Simulation summary

With r2SCAN, we obtain for tetragonal HfZrSiGeO<sub>8</sub> in I-4m2 (remark: doubtful: it includes the strain energy of another functional's geometry) a mixing energy relative to HfZrSi<sub>2</sub>O<sub>8</sub> and HfZrGe<sub>2</sub>O<sub>8</sub> in the I-4m2 structure of 8.194 meV per atom.